DFT results

Crystal	Symmetry	Theory	Distance to the next conduction band [eV]	Hole mass [m_e]	Hole density of states mass [m_e]	Effective density of valence states at 300 K [per cm³]	Distance to the next valence band [eV]
Li4O5U	I4/m, tetragonal	r2SCAN	0.48	5.2	9.9	7.9e+20	0.00
potassium hexafluorotitanate(IV)	P63mc, hexagonal	r2SCAN	0.00	13	20	2.3e+21	0.00
CeLi8O6	R-3, rhombohedral	r2SCAN	0.21	2.8	8.7	6.4e+20	0.06
Ba2PbUO6	Fm-3m	r2SCAN	0.81	2.4	6.0	3.7e+20	1.37